Simulation summary

According to rev-vdW-DF2, CoH(PF3)4* dissociation to Co(PF3)4* and H* on the Co/Si-terminated CoSi(100) surface with 12.8 preadsorbed Si atoms per nm² (surface cell area 1.56 nm²) (remark: this method puts whole depositions too far uphill) has an energy of reaction with all species adsorbed separately of -0.97 eV.

According to LAK on r²SCAN geometries, an O atom (neighbours Zn at 1.95 Å (which has 4 O), Zn at 1.95 Å (4 O), Zn at 1.98 Å (3 O), Zn at 2.03 Å (4 O); 2.63 Å from the defect) at an O vacancy (charge +1; the missing O was bonded to 4 Zn; nearest metals Zn at 1.8 Å, Zn at 2.1 Å, Zn at 3.1 Å, Zn at 3.2 Å and In at 3.4 Å) in amorphous In-Ga-Zn oxide (In:Ga:Zn = 1:1:4) (remark: not checked against measurements; a learned potential made the glass; it may ionize in a larger cell; this form is never the stable one in HSE06) has an A_iso(¹⁷O) of -78.3 MHz, a ¹⁷O hyperfine tensor eigenvalue closest to zero of -68.0 MHz, an intermediate-magnitude ¹⁷O A-tensor principal component of -68.4 MHz and a ¹⁷O HFC tensor principal value of greatest magnitude of -98.5 MHz.

According to r2SCAN, an O atom (bonded to 1 In and 3 Zn; 2.60 Å from the defect) at an O vacancy holding two H (charge 0; as two H on metals; the missing O was bonded to 1 In and 3 Zn; nearest metals Zn at 1.8 Å, In at 1.8 Å, Zn at 2.2 Å, Zn at 2.7 Å and In at 3.2 Å) in amorphous oxide of In and Zn in the atomic ratio 1:2 (remark: such values missed their lab check; a learned potential made the glass) has an oxygen-17 quadrupolar coupling C_Q of 3.47 MHz and a quadrupolar asymmetry parameter η_Q of 0.81.

According to transition-state theory on HSE06-D3(BJ)//r²SCAN+rVV10, the etch step (*CH2)SiF(CH3)2 + HCl(g) → *CH3 + SiClF(CH3)2(g) (HCl breaking the last Si-C back bond) on α-cristobalite SiO2(101) surface with 4.9 single silanols/nm² (1.63 nm² surface cell) (remark: r2SCAN+rVV10 missed its lab check on barriers) has a log10 reaction rate (s⁻¹ per free site, from gas, 1 Torr, 25 °C) of -21.8, a log10 reaction rate (s⁻¹ per free site, from gas, 1 Torr, 250 °C) of -11.4, a log10 reaction rate (s⁻¹ per free site, from gas, 1 Torr, 600 °C) of -5.8, a base-10 logarithm of the first-order rate constant in s⁻¹ for reaction of the adsorbed reactant at 25 °C of -18.4, a base-10 logarithm of the first-order rate constant in s⁻¹ for reaction of the adsorbed reactant at 250 °C of -5.3 and a base-10 logarithm of the first-order rate constant in s⁻¹ for reaction of the adsorbed reactant at 600 °C of 1.7.

According to detailed balance with unit sticking on optB88-vdW//rev-vdW-DF2, AlI3 surface species on a NiAl(100) slab with aluminum termination (remark: the same calculation in rev-vdW-DF2 missed its lab check on binding energies; some starts fell apart, so it may be short-lived) has a log10 k_des (s⁻¹) at 200 °C of -16.6, a log10 k_des (s⁻¹) at 300 °C of -10.9 and a log10 k_des (s⁻¹) at 400 °C of -6.9.

At the harmonic transition-state theory on RPBE//rev-vdW-DF2 level, the reaction IrF6* → IrF5* + F* on Si-terminated IrSi(011) (axes b < a < c) precovered with 3.8 N(CH3)2 per nm² (surface cell area 1.57 nm²) (remark: the layer rearranges into a higher form than its reference, and a lower one may exist; any barrier to entering the layer is left out; may be too fast, as any rise to the separated fragments isn't counted) shows a log10 of the reactive sticking probability at 300 °C, assuming no blocking by the layer of 0.0.

At the r2SCAN level, an added Ge atom in a-SiBCN (8% H) (defect charge +4, energetically preferred site of each cell, arithmetic mean over cells) (remark: this method missed its lab check; the glass is a bond-switching model; the guest binds to a flaw of the glass in some cells; charge or spin leaves the guest in some cells) shows a first-neighbour distance of the Ge atom of 1.87 Å.

According to r²SCAN+rVV10, Pt_2/(2×1)-O/W(110) (θ_O = 0.5 ML, O at 3-fold hollow sites) (unreacted adsorbed state) (remark: this method missed its lab check; rests on an intact structure that is metastable against reacting with the surface) has a heaped or upright minus flat-lying energy difference of 3.20 eV.

At the RPBE level, diffusion of W along the Rh(111)–TaN(0001) coincidence boundary, with Ta-terminated WC-type TaN (16:13 heterointerface supercell, azimuthal angle 13.9°, misfit strain of 1.5% and 1.5% accommodated in TaN) (remark: the same calculation in r2SCAN missed its lab check; an idealized interface; metastable, as the host can rebuild around the defect) shows a W–V pair migration energy along [-101] (Rh sites) of 2.17 eV and a W–V pair migration energy along [1-21] (Rh sites) of 2.17 eV.

According to r2SCAN, a V_N–O pair near the Al2O3/GaN(0001) heterointerface (4.1 Å inside GaN from interface 1, Al2O3/GaN on the (0001) Ga face) (remark: one site in one model; not checked against measurements) has a final-minus-initial energy of the passivation reaction, exchanging atoms with molecular O2, at E_F = E_v + E_g/2 of GaN of -5.41 eV and a passivation reaction energy (negative if exothermic) from H2O, releasing H2 (Fermi level at mid-gap of GaN) of -2.92 eV.

At the r2SCAN level, Cu substituting for Sc at the coincidence interface of Al3Sc(111) with N-terminated wurtzite AlN(000-1) (on the most strongly compressed Sc site, 1.16 nm²/solute, 4:13 matched surface cells, rotated 13.9°, AlN strained by 3.2%/3.2%) (remark: not checked against measurements; an idealized interface, with no sites tried inside the AlN; the solute relaxes over 1 Å off that site) shows a segregation energy relative to a substitutional site in bulk Al3Sc (negative = favorable segregation) of -0.78 eV.

According to r²SCAN+rVV10, Sr-Ge codoped zincblende GaN with 12.5% and 12.5% of the cations replaced, respectively (stress-free, Ga36Sr6Ge6N48 SQS supercell, one configuration) has a V per cation of 24.44 Å^3.